Relaxed structures from a DFT study of these cases:
- a 2-atom Nb cluster on bare CoSi2(111), ending in a Si-Co-Si trilayer
- a single Nb adatom on bare CoSi2(111), ending in a Si-Co-Si trilayer
- a 3-atom Nb cluster on bare CoSi2(111), ending in a Si-Co-Si trilayer
- a 4-atom Nb cluster on bare CoSi2(111), ending in a Si-Co-Si trilayer
- a 5-atom Nb cluster on bare CoSi2(111), ending in a Si-Co-Si trilayer
- a 6-atom Nb cluster on bare CoSi2(111), ending in a Si-Co-Si trilayer

They can include metastable forms and reference structures, such as a clean host or a free molecule. Learned potentials proposed many of the starting structures, and made any amorphous part.

A slab (Co27NbSi54), relaxed in r2SCAN+rVV10 with the first 27 atoms held:
82
Lattice="11.2586 0 0 -5.6293 9.7502 0 0 0 26.1" pbc="T T F"
Si 0 0 2
Si 3.753 0 2
Si 7.506 0 2
Si -1.876 3.25 2
Si 1.876 3.25 2
Si 5.629 3.25 2
Si -3.753 6.5 2
Si 0 6.5 2
Si 3.753 6.5 2
Co 0 2.167 2.766
Co 3.753 2.167 2.766
Co 7.506 2.167 2.766
Co -1.876 5.417 2.766
Co 1.876 5.417 2.766
Co 5.629 5.417 2.766
Co -3.753 8.667 2.766
Co 0 8.667 2.766
Co 3.753 8.667 2.766
Si 1.876 1.083 3.532
Si 5.629 1.083 3.532
Si 9.382 1.083 3.532
Si 0 4.333 3.532
Si 3.753 4.333 3.532
Si 7.506 4.333 3.532
Si -1.876 7.584 3.532
Si 1.876 7.584 3.532
Si 5.629 7.584 3.532
Si -0.003 2.165 5.034
Si 3.753 2.161 5.024
Si 7.509 2.165 5.034
Si -1.876 5.404 5.035
Si 1.872 5.419 5.024
Si 5.634 5.419 5.024
Si -3.763 8.673 5.035
Si 0.011 8.673 5.036
Si 3.753 8.67 5.034
Co 9.382 1.083 5.843
Co -1.876 7.583 5.815
Co 1.878 1.09 5.857
Co 5.627 1.091 5.858
Co 0.007 4.331 5.857
Co 3.753 4.333 5.856
Co 7.499 4.331 5.858
Co 1.882 7.578 5.857
Co 5.624 7.578 5.857
Si -3.748 6.503 6.632
Si -0.005 6.503 6.632
Si -1.876 9.744 6.632
Si 0.001 -0.001 6.662
Si 7.505 -0.001 6.662
Si 1.864 3.243 6.684
Si 5.641 3.243 6.684
Si -1.876 3.251 6.662
Si 3.753 6.514 6.684
Si 3.753 4.333 8.047
Si 9.382 1.083 8.134
Si -1.876 7.583 8.101
Si 1.869 1.121 8.153
Si 5.637 1.121 8.153
Si 0.029 4.308 8.153
Si 7.477 4.308 8.153
Si 1.913 7.571 8.153
Si 5.593 7.571 8.153
Co -3.737 6.509 8.913
Co -0.015 6.509 8.912
Co -1.876 9.732 8.913
Co -1.876 3.259 8.951
Co 1.917 3.273 9.049
Co 5.589 3.273 9.049
Co 3.753 6.453 9.049
Co -5.621 9.745 8.95
Co 1.868 9.745 8.951
Si -3.743 8.661 9.55
Si -0.004 2.164 9.602
Si 7.509 2.164 9.602
Si -1.876 5.427 9.55
Si -0.009 8.661 9.55
Si 3.753 8.671 9.602
Si 3.752 1.95 9.798
Si 1.69 5.524 9.797
Si 5.817 5.525 9.798
Nb 3.754 4.333 10.554

A slab (Co27NbSi54), relaxed in RPBE with the first 27 atoms held:
82
Lattice="11.2586 0 0 -5.6293 9.7502 0 0 0 26.1" pbc="T T F"
Si 0 0 2
Si 3.753 0 2
Si 7.506 0 2
Si -1.876 3.25 2
Si 1.876 3.25 2
Si 5.629 3.25 2
Si -3.753 6.5 2
Si 0 6.5 2
Si 3.753 6.5 2
Co 0 2.167 2.766
Co 3.753 2.167 2.766
Co 7.506 2.167 2.766
Co -1.876 5.417 2.766
Co 1.876 5.417 2.766
Co 5.629 5.417 2.766
Co -3.753 8.667 2.766
Co 0 8.667 2.766
Co 3.753 8.667 2.766
Si 1.876 1.083 3.532
Si 5.629 1.083 3.532
Si 9.382 1.083 3.532
Si 0 4.333 3.532
Si 3.753 4.333 3.532
Si 7.506 4.333 3.532
Si -1.876 7.584 3.532
Si 1.876 7.584 3.532
Si 5.629 7.584 3.532
Si -0.003 2.165 5.06
Si 3.753 2.16 5.058
Si 7.509 2.165 5.06
Si -1.876 5.406 5.064
Si 1.87 5.42 5.058
Si 5.635 5.42 5.058
Si -3.762 8.672 5.064
Si 0.009 8.672 5.064
Si 3.753 8.67 5.06
Co 1.876 1.09 5.931
Co 5.629 1.09 5.931
Co 9.382 1.083 5.917
Co 0.006 4.33 5.931
Co 3.753 4.333 5.941
Co 7.5 4.33 5.931
Co -1.877 7.583 5.882
Co 1.882 7.58 5.931
Co 5.623 7.58 5.931
Si 1.863 3.242 6.797
Si 5.642 3.243 6.798
Si -1.877 3.253 6.783
Si -3.746 6.504 6.752
Si -0.007 6.504 6.752
Si 3.753 6.515 6.798
Si -5.627 9.749 6.783
Si -1.876 9.742 6.752
Si 1.874 9.749 6.783
Si 9.382 1.083 8.249
Si 3.753 4.333 8.189
Si -1.877 7.583 8.21
Si 1.871 1.121 8.272
Si 5.634 1.121 8.272
Si 0.03 4.31 8.272
Si 7.476 4.31 8.272
Si 1.912 7.569 8.272
Si 5.594 7.569 8.272
Co -1.876 3.261 9.122
Co -3.738 6.508 9.079
Co -0.015 6.509 9.079
Co -5.62 9.745 9.122
Co -1.876 9.733 9.079
Co 1.867 9.745 9.122
Co 1.916 3.273 9.218
Co 5.589 3.273 9.219
Co 3.753 6.455 9.219
Si -0.007 2.163 9.805
Si 7.513 2.163 9.805
Si -1.876 5.43 9.762
Si -3.741 8.66 9.762
Si -0.012 8.66 9.762
Si 3.753 8.676 9.805
Si 3.752 1.946 10.007
Si 1.686 5.526 10.007
Si 5.82 5.527 10.007
Nb 3.753 4.333 10.765

A slab (Co27Nb2Si54, net moment 1.2 μB), relaxed in r2SCAN+rVV10 with the first 27 atoms held:
83
Lattice="11.2586 0 0 -5.6293 9.7502 0 0 0 26.1" pbc="T T F"
Si 0 0 2
Si 3.753 0 2
Si 7.506 0 2
Si -1.876 3.25 2
Si 1.876 3.25 2
Si 5.629 3.25 2
Si -3.753 6.5 2
Si 0 6.5 2
Si 3.753 6.5 2
Co 0 2.167 2.766
Co 3.753 2.167 2.766
Co 7.506 2.167 2.766
Co -1.876 5.417 2.766
Co 1.876 5.417 2.766
Co 5.629 5.417 2.766
Co -3.753 8.667 2.766
Co 0 8.667 2.766
Co 3.753 8.667 2.766
Si 1.876 1.083 3.532
Si 5.629 1.083 3.532
Si 9.382 1.083 3.532
Si 0 4.333 3.532
Si 3.753 4.333 3.532
Si 7.506 4.333 3.532
Si -1.876 7.584 3.532
Si 1.876 7.584 3.532
Si 5.629 7.584 3.532
Si 0.002 2.164 5.034
Si 3.74 2.174 5.034
Si 7.52 2.159 5.034
Si -1.866 5.411 5.033
Si 1.879 5.416 5.034
Si 5.623 5.419 5.038
Si -3.758 8.671 5.038
Si 0.013 8.658 5.034
Si 3.737 8.676 5.017
Co 5.627 1.085 5.82
Co -0.001 4.334 5.84
Co 7.511 4.328 5.841
Co -1.869 7.581 5.841
Co 1.872 1.078 5.865
Co 9.392 1.069 5.859
Co 3.755 4.34 5.865
Co 1.893 7.582 5.859
Co 5.601 7.6 5.851
Si 3.759 0 6.622
Si 7.496 0.005 6.634
Si -1.868 3.24 6.638
Si 5.632 3.244 6.622
Si -3.748 6.497 6.586
Si 0.013 6.498 6.638
Si 0.006 0.011 6.69
Si 1.874 3.252 6.66
Si 3.746 6.489 6.69
Si 5.607 1.096 8.101
Si 9.426 1.067 8.147
Si 0.017 4.323 8.126
Si 7.513 4.351 8.132
Si -1.889 7.568 8.132
Si 1.913 7.553 8.147
Si 5.64 7.577 8.066
Si 1.855 1.077 8.16
Si 3.748 4.355 8.159
Co 7.464 0.024 8.916
Co 5.636 3.241 8.918
Co 9.383 3.237 8.928
Co 0.012 6.506 8.928
Co -1.865 9.749 8.918
Co 1.88 3.248 8.957
Co 7.484 6.513 8.956
Co 3.82 6.504 9.07
Co 5.66 9.69 9.07
Si 3.754 2.166 9.549
Si 7.514 2.169 9.529
Si 0.002 8.659 9.529
Si -0.001 2.162 9.594
Si -1.802 5.373 9.611
Si 1.88 5.42 9.594
Si 3.564 8.776 9.691
Si 5.635 5.214 9.87
Si -3.575 8.763 9.87
Nb 5.542 7.634 10.68
Nb -3.606 6.416 11.22

A slab (Co27Nb2Si54, net moment 1.1 μB), relaxed in r2SCAN+rVV10 with the first 27 atoms held:
83
Lattice="11.2586 0 0 -5.6293 9.7502 0 0 0 26.1" pbc="T T F"
Si 0 0 2
Si 3.753 0 2
Si 7.506 0 2
Si -1.876 3.25 2
Si 1.876 3.25 2
Si 5.629 3.25 2
Si -3.753 6.5 2
Si 0 6.5 2
Si 3.753 6.5 2
Co 0 2.167 2.766
Co 3.753 2.167 2.766
Co 7.506 2.167 2.766
Co -1.876 5.417 2.766
Co 1.876 5.417 2.766
Co 5.629 5.417 2.766
Co -3.753 8.667 2.766
Co 0 8.667 2.766
Co 3.753 8.667 2.766
Si 1.876 1.083 3.532
Si 5.629 1.083 3.532
Si 9.382 1.083 3.532
Si 0 4.333 3.532
Si 3.753 4.333 3.532
Si 7.506 4.333 3.532
Si -1.876 7.584 3.532
Si 1.876 7.584 3.532
Si 5.629 7.584 3.532
Si 0 2.168 5.033
Si 3.745 2.169 5.039
Si 7.514 2.162 5.032
Si -1.865 5.41 5.031
Si 1.858 5.427 5.016
Si 5.623 5.423 5.038
Si -3.766 8.674 5.033
Si 0.011 8.661 5.032
Si 3.752 8.666 5.033
Co 5.633 1.079 5.843
Co 9.379 1.085 5.842
Co 7.511 4.332 5.843
Co -1.881 7.586 5.822
Co 1.876 1.091 5.867
Co 0.015 4.334 5.862
Co 3.722 4.351 5.85
Co 1.883 7.57 5.862
Co 5.622 7.58 5.867
Si -1.866 3.249 6.642
Si 5.632 3.248 6.587
Si -3.749 6.502 6.627
Si -0.012 6.507 6.641
Si -1.876 9.746 6.627
Si 1.883 9.742 6.642
Si 11.254 0.002 6.663
Si 1.868 3.24 6.691
Si 3.758 6.512 6.692
Si 5.633 1.103 8.133
Si 9.395 1.076 8.124
Si 0.031 4.306 8.148
Si 3.763 4.328 8.066
Si 7.49 4.321 8.133
Si -1.901 7.598 8.1
Si 1.916 7.57 8.149
Si 1.869 1.106 8.16
Si 5.606 7.578 8.161
Co -1.868 3.256 8.931
Co -3.743 6.501 8.923
Co -0.047 6.527 8.926
Co -1.872 9.741 8.922
Co 1.875 9.74 8.931
Co -0.001 0.001 8.96
Co 5.604 3.265 8.959
Co 1.942 3.256 9.071
Co 3.78 6.44 9.071
Si -1.878 5.407 9.536
Si 0.007 8.672 9.535
Si 7.579 2.125 9.616
Si 0.001 2.171 9.597
Si -3.757 8.669 9.552
Si 3.749 8.663 9.597
Si 1.687 5.526 9.686
Si 3.752 1.966 9.871
Si 5.805 5.516 9.873
Nb 3.664 4.385 10.686
Nb 5.765 3.165 11.224

A slab (Co27Nb2Si54, net moment 0.3 μB), relaxed in RPBE with the first 27 atoms held:
83
Lattice="11.2586 0 0 -5.6293 9.7502 0 0 0 26.1" pbc="T T F"
Si 0 0 2
Si 3.753 0 2
Si 7.506 0 2
Si -1.876 3.25 2
Si 1.876 3.25 2
Si 5.629 3.25 2
Si -3.753 6.5 2
Si 0 6.5 2
Si 3.753 6.5 2
Co 0 2.167 2.766
Co 3.753 2.167 2.766
Co 7.506 2.167 2.766
Co -1.876 5.417 2.766
Co 1.876 5.417 2.766
Co 5.629 5.417 2.766
Co -3.753 8.667 2.766
Co 0 8.667 2.766
Co 3.753 8.667 2.766
Si 1.876 1.083 3.532
Si 5.629 1.083 3.532
Si 9.382 1.083 3.532
Si 0 4.333 3.532
Si 3.753 4.333 3.532
Si 7.506 4.333 3.532
Si -1.876 7.584 3.532
Si 1.876 7.584 3.532
Si 5.629 7.584 3.532
Si 1.856 5.429 5.046
Si -0.004 2.168 5.059
Si 3.745 2.17 5.071
Si 7.509 2.165 5.058
Si -1.867 5.412 5.063
Si 5.623 5.421 5.071
Si -3.767 8.675 5.06
Si 0.008 8.661 5.063
Si 3.749 8.669 5.059
Co 1.867 1.092 5.94
Co 5.631 1.082 5.915
Co 9.376 1.087 5.914
Co 0.016 4.332 5.94
Co 7.508 4.333 5.915
Co 3.719 4.353 5.923
Co -1.887 7.589 5.894
Co 1.886 7.571 5.941
Co 5.617 7.586 5.94
Si 5.624 3.253 6.723
Si 3.75 0.002 6.753
Si 11.25 0.005 6.784
Si 1.872 3.241 6.809
Si -1.871 3.253 6.764
Si -0.017 6.51 6.756
Si 3.759 6.508 6.81
Si 7.503 6.502 6.753
Si 1.877 9.744 6.764
Si 5.63 1.108 8.249
Si 9.386 1.081 8.238
Si 3.761 4.328 8.196
Si 7.485 4.321 8.249
Si -1.907 7.601 8.215
Si 1.868 1.107 8.277
Si 0.035 4.308 8.274
Si 1.917 7.566 8.274
Si 5.605 7.579 8.277
Co 11.251 0.004 9.129
Co -1.871 3.256 9.1
Co 5.593 3.271 9.131
Co -3.751 6.503 9.094
Co -0.052 6.53 9.086
Co -1.878 9.747 9.094
Co 1.874 9.743 9.1
Co 1.954 3.255 9.249
Co 3.788 6.43 9.25
Si 7.56 2.136 9.827
Si -0.001 2.177 9.803
Si -1.885 5.41 9.752
Si -3.757 8.669 9.769
Si 0.002 8.678 9.752
Si 3.744 8.662 9.803
Si 1.691 5.524 9.877
Si 3.761 1.96 10.102
Si 5.813 5.512 10.104
Nb 3.671 4.38 10.93
Nb 5.757 3.175 11.481

A slab (Co27Nb3Si54, net moment 0.1 μB), relaxed in r2SCAN+rVV10 with the first 27 atoms held:
84
Lattice="11.2586 0 0 -5.6293 9.7502 0 0 0 26.1" pbc="T T F"
Si 0 0 2
Si 3.753 0 2
Si 7.506 0 2
Si -1.876 3.25 2
Si 1.876 3.25 2
Si 5.629 3.25 2
Si -3.753 6.5 2
Si 0 6.5 2
Si 3.753 6.5 2
Co 0 2.167 2.766
Co 3.753 2.167 2.766
Co 7.506 2.167 2.766
Co -1.876 5.417 2.766
Co 1.876 5.417 2.766
Co 5.629 5.417 2.766
Co -3.753 8.667 2.766
Co 0 8.667 2.766
Co 3.753 8.667 2.766
Si 1.876 1.083 3.532
Si 5.629 1.083 3.532
Si 9.382 1.083 3.532
Si 0 4.333 3.532
Si 3.753 4.333 3.532
Si 7.506 4.333 3.532
Si -1.876 7.584 3.532
Si 1.876 7.584 3.532
Si 5.629 7.584 3.532
Si -0.012 2.177 5.027
Si 3.767 2.177 5.027
Si 7.507 2.166 5.022
Si -1.872 5.399 5.027
Si 1.877 5.416 5.026
Si 5.627 5.399 5.027
Si -3.751 8.666 5.03
Si 0.018 8.672 5.027
Si 3.738 8.672 5.027
Co 1.878 1.094 5.838
Co 5.649 1.093 5.846
Co 9.367 1.092 5.845
Co 7.507 4.311 5.846
Co -1.864 7.577 5.837
Co 5.621 7.576 5.838
Co -0.006 4.328 5.865
Co 3.761 4.329 5.865
Co 1.878 7.591 5.865
Si 3.781 0.014 6.602
Si 11.235 0.013 6.602
Si 7.508 6.469 6.602
Si 7.507 0.001 6.679
Si -1.876 3.248 6.679
Si 5.632 3.249 6.679
Si 1.878 3.29 6.657
Si 0.037 6.479 6.657
Si 3.719 6.479 6.657
Si 5.629 1.081 8.134
Si 9.386 1.081 8.134
Si 1.878 1.218 8.051
Si 7.507 4.335 8.134
Si -1.758 7.515 8.05
Si 5.514 7.515 8.051
Si 0.014 4.34 8.16
Si 3.742 4.34 8.16
Si 1.878 7.568 8.16
Co 3.769 0.007 8.923
Co 11.246 0.007 8.923
Co 7.507 6.483 8.923
Si -3.751 8.666 8.906
Co 7.508 0 8.988
Co 1.878 3.25 9.007
Co 5.633 3.248 8.988
Co 9.382 3.248 8.988
Co 0.002 6.499 9.007
Co 3.754 6.499 9.007
Si 7.507 2.166 9.564
Si 1.878 5.415 9.578
Si -0.032 2.2 9.712
Si 3.788 2.2 9.711
Si -1.862 5.369 9.711
Si 5.617 5.369 9.711
Si 0.048 8.678 9.711
Si 3.707 8.678 9.712
Nb 1.877 0.661 10.671
Nb -2.24 7.793 10.67
Nb 5.995 7.793 10.67

A slab (Co27Nb3Si54), relaxed in r2SCAN+rVV10 with the first 27 atoms held:
84
Lattice="11.2586 0 0 -5.6293 9.7502 0 0 0 26.1" pbc="T T F"
Si 0 0 2
Si 3.753 0 2
Si 7.506 0 2
Si -1.876 3.25 2
Si 1.876 3.25 2
Si 5.629 3.25 2
Si -3.753 6.5 2
Si 0 6.5 2
Si 3.753 6.5 2
Co 0 2.167 2.766
Co 3.753 2.167 2.766
Co 7.506 2.167 2.766
Co -1.876 5.417 2.766
Co 1.876 5.417 2.766
Co 5.629 5.417 2.766
Co -3.753 8.667 2.766
Co 0 8.667 2.766
Co 3.753 8.667 2.766
Si 1.876 1.083 3.532
Si 5.629 1.083 3.532
Si 9.382 1.083 3.532
Si 0 4.333 3.532
Si 3.753 4.333 3.532
Si 7.506 4.333 3.532
Si -1.876 7.584 3.532
Si 1.876 7.584 3.532
Si 5.629 7.584 3.532
Si -0.013 2.178 5.028
Si 3.767 2.178 5.028
Si 7.506 2.166 5.023
Si -1.872 5.399 5.028
Si 1.877 5.416 5.026
Si 5.626 5.398 5.028
Si -3.753 8.666 5.031
Si 0.018 8.673 5.028
Si 3.736 8.672 5.028
Co 1.877 1.095 5.84
Co 5.648 1.094 5.847
Co 9.365 1.093 5.847
Co 7.506 4.312 5.847
Co -1.866 7.577 5.84
Co 5.62 7.577 5.84
Co -0.006 4.329 5.867
Co 3.76 4.329 5.867
Co 1.877 7.591 5.867
Si 3.78 0.015 6.605
Si 11.233 0.015 6.606
Si 7.506 6.469 6.605
Si 7.506 0.001 6.683
Si 5.631 3.249 6.683
Si 9.381 3.249 6.682
Si 1.877 3.291 6.659
Si 0.036 6.479 6.659
Si 3.718 6.479 6.659
Si 5.627 1.081 8.139
Si 9.386 1.081 8.139
Si 1.878 1.22 8.055
Si 7.507 4.336 8.139
Si -1.757 7.514 8.055
Si 5.512 7.514 8.055
Si 0.013 4.34 8.164
Si 3.742 4.34 8.165
Si 1.877 7.569 8.164
Co 3.767 0.007 8.93
Co 11.246 0.007 8.93
Co 7.506 6.484 8.93
Si -3.752 8.666 8.9
Co 7.506 0.002 8.994
Co 1.877 3.25 9.012
Co 5.632 3.248 8.994
Co 9.381 3.249 8.994
Co 0.001 6.5 9.012
Co 3.753 6.499 9.012
Si 7.506 2.166 9.57
Si 1.877 5.416 9.585
Si -0.032 2.2 9.711
Si 3.786 2.2 9.712
Si -1.863 5.372 9.712
Si 5.617 5.372 9.711
Si 0.045 8.678 9.712
Si 3.708 8.678 9.711
Nb 1.876 0.651 10.677
Nb -2.249 7.798 10.677
Nb 6.004 7.799 10.677

A slab (Co27Nb3Si54, net moment 2 μB), relaxed in r2SCAN+rVV10 with the first 27 atoms held:
84
Lattice="11.2586 0 0 -5.6293 9.7502 0 0 0 26.1" pbc="T T F"
Si 0 0 2
Si 3.753 0 2
Si 7.506 0 2
Si -1.876 3.25 2
Si 1.876 3.25 2
Si 5.629 3.25 2
Si -3.753 6.5 2
Si 0 6.5 2
Si 3.753 6.5 2
Co 0 2.167 2.766
Co 3.753 2.167 2.766
Co 7.506 2.167 2.766
Co -1.876 5.417 2.766
Co 1.876 5.417 2.766
Co 5.629 5.417 2.766
Co -3.753 8.667 2.766
Co 0 8.667 2.766
Co 3.753 8.667 2.766
Si 1.876 1.083 3.532
Si 5.629 1.083 3.532
Si 9.382 1.083 3.532
Si 0 4.333 3.532
Si 3.753 4.333 3.532
Si 7.506 4.333 3.532
Si -1.876 7.584 3.532
Si 1.876 7.584 3.532
Si 5.629 7.584 3.532
Si 0 2.158 5.027
Si 3.757 2.169 5.024
Si 7.501 2.169 5.024
Si -1.88 5.415 5.024
Si 1.88 5.415 5.024
Si 5.629 5.412 5.024
Si -3.761 8.671 5.027
Si 0 8.671 5.025
Si 3.76 8.671 5.027
Co 5.629 1.069 5.845
Co 3.741 4.34 5.845
Co 7.518 4.34 5.844
Co 1.88 1.085 5.851
Co 9.379 1.085 5.851
Co 0 4.333 5.878
Co -1.877 7.584 5.878
Co 1.877 7.584 5.878
Co 5.629 7.58 5.851
Si 0 0 6.633
Si 5.629 3.25 6.609
Si 3.746 0.026 6.671
Si 7.512 0.026 6.671
Si 1.896 3.231 6.671
Si 9.363 3.231 6.671
Si 0 6.5 6.665
Si 3.779 6.493 6.671
Si 7.48 6.493 6.671
Si 1.884 1.088 8.145
Si 5.629 1.081 8.101
Si 9.375 1.087 8.145
Si 0 4.302 8.073
Si 3.751 4.335 8.101
Si 7.508 4.334 8.101
Si -1.904 7.599 8.072
Si 1.904 7.599 8.073
Si 5.629 7.575 8.145
Co 0 0 8.913
Co 5.629 3.25 8.898
Co 3.732 0.005 9.028
Co 7.527 0.005 9.028
Co 1.87 3.229 9.028
Co 9.388 3.229 9.028
Co 3.768 6.516 9.028
Co 7.491 6.516 9.028
Co 0 6.5 9.104
Si 3.784 2.185 9.506
Si 7.475 2.185 9.506
Si 5.629 5.381 9.506
Si 0 2.051 9.722
Si -3.853 8.725 9.722
Si 3.853 8.725 9.722
Si -2.346 5.146 9.987
Si 2.346 5.146 9.987
Si 0 9.209 9.987
Nb 0 4.493 10.563
Nb -1.738 7.504 10.562
Nb 1.738 7.504 10.563

A slab (Co27Nb3Si54), relaxed in RPBE with the first 27 atoms held:
84
Lattice="11.2586 0 0 -5.6293 9.7502 0 0 0 26.1" pbc="T T F"
Si 0 0 2
Si 3.753 0 2
Si 7.506 0 2
Si -1.876 3.25 2
Si 1.876 3.25 2
Si 5.629 3.25 2
Si -3.753 6.5 2
Si 0 6.5 2
Si 3.753 6.5 2
Co 0 2.167 2.766
Co 3.753 2.167 2.766
Co 7.506 2.167 2.766
Co -1.876 5.417 2.766
Co 1.876 5.417 2.766
Co 5.629 5.417 2.766
Co -3.753 8.667 2.766
Co 0 8.667 2.766
Co 3.753 8.667 2.766
Si 1.876 1.083 3.532
Si 5.629 1.083 3.532
Si 9.382 1.083 3.532
Si 0 4.333 3.532
Si 3.753 4.333 3.532
Si 7.506 4.333 3.532
Si -1.876 7.584 3.532
Si 1.876 7.584 3.532
Si 5.629 7.584 3.532
Si 7.506 2.167 5.04
Si -0.015 2.177 5.059
Si 3.768 2.177 5.058
Si -1.875 5.399 5.058
Si 1.876 5.417 5.054
Si 5.628 5.399 5.058
Si -3.753 8.667 5.071
Si 0.017 8.675 5.059
Si 3.736 8.675 5.059
Co 1.876 1.103 5.917
Co 5.652 1.097 5.917
Co 9.359 1.097 5.917
Co -0.005 4.33 5.943
Co 3.758 4.33 5.943
Co 7.506 4.306 5.917
Co -1.86 7.574 5.917
Co 1.877 7.589 5.943
Co 5.613 7.574 5.917
Si 3.78 0.015 6.719
Si 11.232 0.015 6.719
Si 7.506 6.469 6.719
Si -1.875 3.251 6.798
Si 1.876 3.294 6.773
Si 5.627 3.251 6.798
Si 0.038 6.478 6.774
Si 3.715 6.478 6.774
Si 1.876 9.748 6.799
Si 5.632 1.085 8.249
Si 9.38 1.085 8.249
Si 1.876 1.22 8.183
Si 7.506 4.331 8.249
Si -1.758 7.515 8.183
Si 5.51 7.515 8.183
Si 0.013 4.341 8.284
Si 3.739 4.341 8.284
Si 1.877 7.568 8.284
Si -3.753 8.667 9.027
Co 3.783 0.017 9.092
Co 11.228 0.018 9.092
Co 7.506 6.465 9.092
Co 7.506 0 9.161
Co -1.877 3.25 9.161
Co 1.876 3.25 9.189
Co 5.629 3.25 9.161
Co 0 6.5 9.189
Co 3.753 6.5 9.189
Si 7.506 2.167 9.784
Si 1.876 5.417 9.799
Si -0.034 2.2 9.915
Si 3.787 2.2 9.916
Si -1.864 5.37 9.915
Si 5.617 5.37 9.915
Si 0.046 8.68 9.915
Si 3.706 8.68 9.915
Nb 1.876 0.612 10.884
Nb -2.284 7.819 10.884
Nb 6.037 7.819 10.884

A slab (Co27Nb4Si54), relaxed in r2SCAN+rVV10 with the first 27 atoms held:
85
Lattice="11.2586 0 0 -5.6293 9.7502 0 0 0 26.1" pbc="T T F"
Si 0 0 2
Si 3.753 0 2
Si 7.506 0 2
Si -1.876 3.25 2
Si 1.876 3.25 2
Si 5.629 3.25 2
Si -3.753 6.5 2
Si 0 6.5 2
Si 3.753 6.5 2
Co 0 2.167 2.766
Co 3.753 2.167 2.766
Co 7.506 2.167 2.766
Co -1.876 5.417 2.766
Co 1.876 5.417 2.766
Co 5.629 5.417 2.766
Co -3.753 8.667 2.766
Co 0 8.667 2.766
Co 3.753 8.667 2.766
Si 1.876 1.083 3.532
Si 5.629 1.083 3.532
Si 9.382 1.083 3.532
Si 0 4.333 3.532
Si 3.753 4.333 3.532
Si 7.506 4.333 3.532
Si -1.876 7.584 3.532
Si 1.876 7.584 3.532
Si 5.629 7.584 3.532
Si -0.002 2.141 5.017
Si 3.744 2.177 5.035
Si 7.509 2.176 5.033
Si -1.892 5.394 5.025
Si 1.883 5.399 5.03
Si 5.625 5.43 5.033
Si -3.769 8.687 5.036
Si 0.001 8.666 5.04
Si 3.777 8.693 5.032
Co 5.624 1.078 5.838
Co -0.013 4.291 5.831
Co -1.899 7.569 5.834
Co 1.903 7.583 5.836
Co 1.866 1.103 5.863
Co 9.391 1.102 5.868
Co 3.74 4.341 5.866
Co 7.503 4.339 5.865
Co 5.63 7.606 5.858
Si -0.004 6.476 6.499
Si 3.717 0.005 6.614
Si 7.528 0.023 6.619
Si 5.615 3.281 6.622
Si 3.798 6.496 6.644
Si 0 0.02 6.68
Si 1.884 3.249 6.674
Si 9.35 3.247 6.68
Si 7.463 6.498 6.65
Si 5.621 1.19 8.032
Si -0.02 4.275 8.036
Si -1.944 7.519 8.049
Si 3.754 4.34 8.134
Si 7.48 4.336 8.126
Si 2.033 7.605 8.05
Si 1.887 1.111 8.159
Si 9.373 1.121 8.17
Si 5.648 7.633 8.153
Co 0.133 6.458 8.737
Co 3.751 0.006 8.958
Co 7.51 0.028 8.981
Co 0.003 0.053 8.99
Co 1.866 3.278 9.045
Co 5.607 3.261 8.969
Co -3.769 6.544 9.025
Co 3.8 6.554 9.004
Si -0.007 8.623 9.007
Co 9.359 3.285 9.074
Si 5.632 5.419 9.517
Si -0.013 2.148 9.725
Si 3.715 2.213 9.677
Si 7.505 2.237 9.681
Si -3.787 8.72 9.682
Si 3.803 8.726 9.715
Si 2.214 5.344 9.852
Si -2.451 5.186 10.063
Nb -0.073 4.676 10.529
Nb 5.632 0.763 10.622
Nb -1.491 7.461 10.631
Nb 1.525 7.648 10.691

A slab (Co27Nb4Si54), relaxed in r2SCAN+rVV10 with the first 27 atoms held:
85
Lattice="11.2586 0 0 -5.6293 9.7502 0 0 0 26.1" pbc="T T F"
Si 0 0 2
Si 3.753 0 2
Si 7.506 0 2
Si -1.876 3.25 2
Si 1.876 3.25 2
Si 5.629 3.25 2
Si -3.753 6.5 2
Si 0 6.5 2
Si 3.753 6.5 2
Co 0 2.167 2.766
Co 3.753 2.167 2.766
Co 7.506 2.167 2.766
Co -1.876 5.417 2.766
Co 1.876 5.417 2.766
Co 5.629 5.417 2.766
Co -3.753 8.667 2.766
Co 0 8.667 2.766
Co 3.753 8.667 2.766
Si 1.876 1.083 3.532
Si 5.629 1.083 3.532
Si 9.382 1.083 3.532
Si 0 4.333 3.532
Si 3.753 4.333 3.532
Si 7.506 4.333 3.532
Si -1.876 7.584 3.532
Si 1.876 7.584 3.532
Si 5.629 7.584 3.532
Si -0.012 2.185 5.018
Si 3.753 2.187 5.023
Si 7.517 2.185 5.018
Si -1.876 5.383 5.033
Si 1.875 5.407 5.032
Si 5.631 5.407 5.032
Si -3.748 8.649 5.03
Si -0.005 8.649 5.031
Si 3.753 8.67 5.03
Co 1.863 1.094 5.809
Co 5.642 1.094 5.809
Co 9.382 1.089 5.831
Co 0.012 4.334 5.871
Co 3.753 4.334 5.885
Co 7.494 4.334 5.871
Co -1.877 7.541 5.898
Co 1.869 7.579 5.87
Co 5.637 7.578 5.87
Si 3.753 0.019 6.472
Si -0.006 0.016 6.627
Si 7.512 0.016 6.627
Si 1.88 3.24 6.673
Si 5.626 3.24 6.673
Si -1.877 3.261 6.661
Si 0.011 6.468 6.714
Si 3.753 6.497 6.679
Si 7.495 6.468 6.714
Si 1.842 1.056 8.066
Si 5.663 1.056 8.066
Si 9.382 1.108 8.084
Si 3.753 4.395 8.147
Si 1.887 7.571 8.083
Si 5.618 7.571 8.083
Si 0.031 4.315 8.166
Si 7.475 4.315 8.166
Si -1.877 7.4 8.195
Co -1.876 9.601 8.7
Co 0.033 0.023 8.952
Co 7.473 0.023 8.952
Co 1.935 3.194 9.027
Co 5.571 3.194 9.027
Co 9.382 3.236 8.965
Co 3.753 6.559 9.039
Co 0.063 6.444 9.102
Co 7.443 6.444 9.102
Si 3.753 1.859 9.396
Si 0 2.173 9.55
Si 7.506 2.173 9.55
Si -1.877 5.357 9.625
Si -3.638 8.717 9.654
Si -0.115 8.717 9.655
Si 3.753 9.113 9.791
Si 1.851 5.218 9.945
Si 5.654 5.218 9.945
Nb 1.936 7.637 10.634
Nb 5.57 7.637 10.634
Nb 3.753 3.69 10.964
Nb 3.753 5.861 11.717
